## orthorhombic perovskite BaTiO3, (001) plane strained biaxially by +3.6%, remaining dimensions unchanged
LDA results
energy relative to the unstrained structure: 37.31 meV atom⁻¹
mean in-plane normal stress in the tension-positive convention: 12.21 GPa

## BiS2 (space group C2/m), +1.6% uniaxial strain along [100], other dimensions held
PBEsol results
energy relative to the unstrained structure: 1.858 meV atom⁻¹
uniaxial stress σ (positive in tension): 1.675 GPa

## CsCl-type AlPd, +1.6% uniaxial strain parallel to [110]
PET-OMAD-S (machine-learned potential) results
energy relative to the unstrained structure: 1.631 meV atom⁻¹
uniaxial stress σ (positive in tension): 2.372 GPa

## TiPdSi2 (space group Pmc2_1), +3% isotropic strain within the (001) plane
PBEsol results
energy relative to the unstrained structure: 15.79 meV atom⁻¹
mean in-plane normal stress in the tension-positive convention: 5.762 GPa

## MgLiSn (space group F-43m), +2% uniaxial strain parallel to [111]
PET-OMAD-S (machine-learned potential) results
energy relative to the unstrained structure: 0.754 meV atom⁻¹
uniaxial stress σ (positive in tension): 0.571 GPa

## GaAlAsSb (space group P3m1), -0.8% uniaxial strain parallel to [0001]
PBE results
energy relative to the unstrained structure: 0.635 meV atom⁻¹
uniaxial stress σ (positive in tension): -0.898 GPa

## MgZnO2 (space group R3m), +0.5% isotropic strain within the (0001) plane
MACE-MPA-0 (machine-learned potential) results
energy relative to the unstrained structure: 0.462 meV atom⁻¹
mean in-plane normal stress in the tension-positive convention: 1.199 GPa

## GaAlP2 (space group P3m1), +3% uniaxial strain parallel to [0001]
GFN1-xTB (tight binding) results
energy relative to the unstrained structure: 7.820 meV atom⁻¹
uniaxial stress σ (positive in tension): 3.753 GPa

## In2TeSe, 2D form, both in-plane lattice constants changed by -2%
PBE results
energy relative to the unstrained structure: 5.794 meV atom⁻¹
mean normal membrane stress (tension positive): -1.229 N/m

## WMoTe4 (space group P-6m2), (0001) plane strained biaxially by +1.5%, remaining dimensions unchanged
rev-vdW-DF2 results
remark: doubtful
energy relative to the unstrained structure: 5.291 meV atom⁻¹

## TlInS3 (space group R3m), +1% isotropic strain within the (0001) plane
PBE+D3(BJ) results
energy relative to the unstrained structure: 1.576 meV atom⁻¹
mean in-plane normal stress in the tension-positive convention: 1.163 GPa

## KBiHf2O6 (space group Amm2), +1.5% biaxial strain in the (100) plane
PBEsol results
remark: doubtful
energy relative to the unstrained structure: 4.992 meV atom⁻¹

## Nb3V3As2 (space group R32), -0.8% uniaxial strain parallel to [11-20]
SevenNet-l3i5 (machine-learned potential) results
energy relative to the unstrained structure: 0.644 meV atom⁻¹
uniaxial stress σ (positive in tension): -1.633 GPa

## La2YLuO6 (space group P3m1), +0.5% uniaxial strain parallel to [11-20]
PBE results
energy relative to the unstrained structure: 0.034 meV atom⁻¹
uniaxial stress σ (positive in tension): 0.161 GPa

## Mg8S4Se3Te (space group P3m1), +0.75% isotropic strain within the (0001) plane
PET-OMat-S+D3(BJ) (machine-learned potential) results
energy relative to the unstrained structure: 0.789 meV atom⁻¹
mean in-plane normal stress in the tension-positive convention: 0.650 GPa

## ScInN2 (space group R-3m), -0.8% isotropic strain within the (0001) plane
PET-OMat-S+D3(BJ) (machine-learned potential) results
energy relative to the unstrained structure: 1.975 meV atom⁻¹
mean in-plane normal stress in the tension-positive convention: -3.359 GPa

## rock-salt PbSe, -0.8% uniaxial strain parallel to [110]
LDA results
energy relative to the unstrained structure: 0.136 meV atom⁻¹
uniaxial stress σ (positive in tension): -0.323 GPa

## InGaScAlO6 (space group Cm), +1.5% uniaxial strain along [010]
PBE results
energy relative to the unstrained structure: 1.948 meV atom⁻¹
uniaxial stress σ (positive in tension): 3.490 GPa

## HfZrTiSiO8 (space group I-4m2), (001) plane strained biaxially by +1.6%, remaining dimensions unchanged
PBE results
remark: doubtful
energy relative to the unstrained structure: 7.194 meV atom⁻¹

## Ru7Ni3 (space group Amm2), +1.6% biaxial strain in the (100) plane
PET-OMat-S (machine-learned potential) results
energy relative to the unstrained structure: 10.23 meV atom⁻¹
mean in-plane normal stress in the tension-positive convention: 7.577 GPa

## HgZn7SeTe7 (space group Pm), +1% uniaxial strain parallel to [001]
PET-OMat-S (machine-learned potential) results
energy relative to the unstrained structure: 0.683 meV atom⁻¹
uniaxial stress σ (positive in tension): 0.738 GPa

## Hf2PtS5Se, sheet, -1% uniaxial strain in its plane, at right angles to a shortest lattice vector
MACE-MPA-0 (machine-learned potential) results
energy relative to the unstrained structure: 0.540 meV atom⁻¹
in-plane uniaxial stress (+ tensile, − compressive): -0.450 N/m

## MnCoPtNi (space group Pmmm), (001) plane strained biaxially by +4.5%, remaining dimensions unchanged
PET-OMat-S (machine-learned potential) results
energy relative to the unstrained structure: 48.17 meV atom⁻¹
mean in-plane normal stress in the tension-positive convention: 12.35 GPa

## Sn3SiGe4 (space group P3m1), (11-20) plane strained biaxially by -1.5%, remaining dimensions unchanged
GFN1-xTB (tight binding) results
energy relative to the unstrained structure: 4.943 meV atom⁻¹
mean in-plane normal stress in the tension-positive convention: -2.069 GPa

## VTaC2 (space group R-3m), (10-10) plane strained biaxially by +3%, remaining dimensions unchanged
PET-OMAD-S (machine-learned potential) results
energy relative to the unstrained structure: 36.15 meV atom⁻¹
mean in-plane normal stress in the tension-positive convention: 18.39 GPa

## Zn3In2Si3N8 (space group Pm), -1% uniaxial strain along [100]
PET-OMAD-S (machine-learned potential) results
energy relative to the unstrained structure: 0.770 meV atom⁻¹
uniaxial stress σ (positive in tension): -2.125 GPa

## In2Ga2SeTe3 (space group Fmm2), [010], [100] shear strain component = +1.8%
PBE results
energy relative to the unstrained structure: 0.415 meV atom⁻¹
shear component of the stress tensor: 0.247 GPa

## NaAuC2N2 (space group R-3), +0.5% biaxial strain in the (0001) plane
r2SCAN results
energy relative to the unstrained structure: 0.015 meV atom⁻¹
mean in-plane normal stress in the tension-positive convention: 0.173 GPa

## PtNi4 (space group R-3m), +1% isotropic strain within the (0001) plane
EAM (force field) results
energy relative to the unstrained structure: 2.326 meV atom⁻¹
mean in-plane normal stress in the tension-positive convention: 3.116 GPa

## A-type La2O3, (0001) plane strained biaxially by -2.4%, remaining dimensions unchanged
PBEsol results
energy relative to the unstrained structure: 21.97 meV atom⁻¹
mean in-plane normal stress in the tension-positive convention: -9.446 GPa

## rhombohedral graphite (C) (space group R-3m), -2% isotropic strain within the (0001) plane
r2SCAN+rVV10 results
energy relative to the unstrained structure: 29.97 meV atom⁻¹
mean in-plane normal stress in the tension-positive convention: -28.52 GPa

## K3SbTe4 (space group R3c), -2.4% uniaxial strain parallel to [11-20]
MACE-MPA-0 (machine-learned potential) results
remark: doubtful
energy relative to the unstrained structure: 0.434 meV atom⁻¹
uniaxial stress σ (positive in tension): -0.140 GPa